r2SCAN predicts that monoclinic lanthanum iron aluminum oxide La2FeAlO6 [C2/m] (+1% biaxial strain in the (001) plane) (remark: doubtful) has a hole effective mass (harmonic mean over directions) of 1.728 m_0.
LDA (VWN) gives trigonal La2GeBr2 [P-3m1] (remark: doubtful: the gap is so narrow that the bands may be inverted) a hole effective mass (harmonic mean over directions) of 0.859 m_0.
TASK predicts that Ga2B2P3Sb [R3m] (+4.5% biaxial strain in the (0001) plane, other dimensions held) has a hole effective mass (harmonic mean over directions) of 0.188 m_0.
HSE06 predicts that monoclinic SrGeSb2O8 [C2/m] (remark: doubtful) has a hole effective mass (harmonic mean over directions) of 2.428 m_0.
PBEsol gives Sc3Ga2Al3P8 [Cmm2] (-0.8% biaxial strain in the (001) plane) (remark: doubtful) a hole effective mass (harmonic mean over directions) of 1.148 m_0.
PBEsol gives trigonal PbGeSeO6 [P312] a hole effective mass (harmonic mean over directions) of 0.598 m_0, an isotropic shear modulus μ (Hill approximation) of 55.16 GPa, a Young's modulus (Voigt–Reuss–Hill average) of 143.4 GPa, a second-order elastic constant C11 of 255.5 GPa and a second-order elastic constant C12 of 111.1 GPa.
r2SCAN predicts that monoclinic Rb4ZnCdGeSn [Cm] has a hole effective mass (harmonic mean over directions) of 1.130 m_0.
WC predicts that Na2LiSbS4 [I-4] has a hole effective mass (harmonic mean over directions) of 1.335 m_0.